Computed values

| crystal | symmetry | theory | result |
|---|---|---|---|
| triclinic SrWN₃ | P1, No. 1 | HSE06 | calculated smallest direct gap 2.27 eV; calculated energy gap including spin-orbit interaction 1.96 eV; theoretical density 7.27 g/cm3; formation energy with respect to competing phases 65 meV atom⁻¹ |
| orthorhombic LiZr₂N₃ | Immm, No. 71 | HSE06 | calculated smallest direct gap 1.71 eV; calculated energy gap including spin-orbit interaction 1.58 eV |